Computed values

Ru₄PdNi₃Si₄ (ruthenium palladium nickel silicide) (space group Pm), neutral v_Si (next to 6 Ni, 1 Pd and 2 Ru), supercell size: 24 atoms; SCAN; density of states within about 0.4 eV of the Fermi level: 0.794 states/eV per atom
NaLuS2 (space group R-3m), (11-20) surface, 5.8 Å film; PBEsol; electron affinity: 2.84 eV
(001) rock salt HfC surface, 7.0 Å thick film; PBE; mean distance to the nearest neighbour: 2.273 Å; distance between the film's outermost nuclei: 4.626 Å; shortest distance between two atoms: 2.234 Å
(001) face-centered cubic Li surface, 8.6 Å thick film; LDA; work function: 2.53 eV; vs lab value: Li (bcc, Im-3m): work function = 2.9 eV (polycrystal, field emission)